First-principles data

Crystal  Space group  System  experiment  Method  Remark  Result
Ca5CoO6  C2/m  neutral Ca interstitial, 36-atom cell  -  HISS  -  computed energy separation between the highest filled and lowest empty states 3.702 eV; total spin moment ms of the cell 7 μ_B; largest on-site spin moment 2.736 μ_B
(010) Sc₄GaN₅ surface  Immm  8.9 Å thick film  -  PBEsol  -  surface energy per unit area 1.18 J m-2
TaMn₄Ru  F4̄3m  -  -  MN15-L  -  D(E) averaged from about 0.4 eV below to about 0.4 eV above EF 1.017 states/eV per atom
Ba₅CaMg₄  P4/mmm  In on the Mg site (site 2 of 2), substitution level 1/16  -  r2SCAN  -  energy of substitution -1.09 eV
NiAs-type TiSe  -  Ge on the Ti site, substitution level 1/18  -  r2SCAN  -  D(E) averaged from about 0.4 eV below to about 0.4 eV above EF 0.734 states/eV per atom
spinel Mg₂VO₄  -  Ta on the Mg site, substitution level 1/8  -  HISS  -  D(E) averaged from about 0.4 eV below to about 0.4 eV above EF 0.089 states/eV per atom; spin polarization near the Fermi level 100 %; total spin moment ms of the cell 7 μ_B; largest on-site spin moment 1.582 μ_B
Ba₄Pt₄In₂SnPbGe₈  I4mm  -  -  BEEF-vdW  doubtful: it includes the strain energy of another functional's geometry  mixing enthalpy with respect to P4mm Ba₂Pt₂InSnGe₄ and P4mm Ba₂Pt₂InPbGe₄ 0.087 meV atom⁻¹
Ba₄PBr₅  Immm  -  -  r2SCAN  -  conduction-band effective mass 0.53 m_e
Bi5SbSe2Te7  Cm  sheet, 2 layers  -  PET-OMat-S+D3(BJ) (machine-learned potential)  -  cleaving energy 0.40 J m-2
Sn₆Ge₃Si  Cm  neutral vacancy on the Sn sublattice (site 3 of 6), 30-site supercell  -  r2SCAN  -  D(E) averaged from about 0.4 eV below to about 0.4 eV above EF 0.243 states/eV per atom
MnS₂  R3̄m  two-dimensional (2D) nanosheet, 3-layer  -  LDA  -  net magnetization 0.90 Bohr magnetons per atom
(110) monoclinic Pt₃Si surface  -  9.1 Å thick film  -  r2SCAN  -  mean NN distance 2.367 angstrom; film thickness measured between the outermost atomic centers 7.174 angstrom; closest atom–atom distance 2.336 angstrom
(010) In₂Ga₃N₃As₂ surface  Cm  3.6 Å thick film  -  HSE06  -  ionization energy 5.77 eV
(110) NbMo₃ surface  Fm3̄m  6.7 Å thick film  -  HSE06  -  E_vac − EF 4.71 eV
Cr₂Rh₃  I4/mmm  -  -  AM05  -  D(E) averaged from about 0.4 eV below to about 0.4 eV above EF 1.065 states/eV per atom
Ru₂Ni₃Al₅  Cmmm  -  -  PBEsol  -  mean atomic volume 12.4 Å³ per atom
MoN  P31c  Zn on the Mo site (site 1 of 2), substitution level 1/24  -  HSE06  doubtful: the cells may differ in a second way, such as a distortion that only some of them made, so their differences needn't come from the stated change  energy of substitution 1.95 eV
MgCd₂Hg₂S₅  Imm2  neutral vacancy on the Hg sublattice (site 2 of 2), 30-atom supercell, referenced to the pure elements  -  MACE-MPA-0 (machine-learned potential)  -  E_f 1.96 eV
HfSn2GeO8  Cm  neutral O vacancy (site 6 of 8), 36-atom cell, from the pure elements  -  PBEsol  -  E_f 4.96 eV
Mn2Pd3  I4/mmm  -  Mn0.80Pd1.20 (alloy, CuAuI type, P4/mmm): ordered moment = 4.2 μB (for Mn, 298 K, neutron diffraction)  OFR2  not the ground state  D(E) averaged from about 0.4 eV below to about 0.4 eV above EF 0.471 states/eV per atom; spin polarization near the Fermi level -22.10 %; largest on-site spin moment 4.013 μ_B
Pb₇S₂Se₃Te₂  P1̄  Br on the Se site (site 1 of 2), substitution level 1/6  -  r2SCAN  -  unit cell dimension a 4.436 angstrom; unit-cell parameter b 7.713 angstrom; lattice constant c 13.19 angstrom; avg. dopant–NN distance (6 neighbors) 3.272 angstrom; volumetric strain based on volume per atom 1.576 %
Zr2MoN3  C2/m  -  -  BEEF-vdW  -  D(E) averaged from about 0.4 eV below to about 0.4 eV above EF 0.329 states/eV per atom
B1 NbC  -  -  -  HSE12s  -  D(E) averaged from about 0.4 eV below to about 0.4 eV above EF 0.315 states/eV per atom
Sc₂In₃AlN₆  Cm  neutral Al-on-In antisite (site 2 of 3), 24-site supercell  -  HSE06  -  computed largest energy gap near the Fermi level 2.644 eV; computed energy separation between the highest filled and lowest empty states 2.644 eV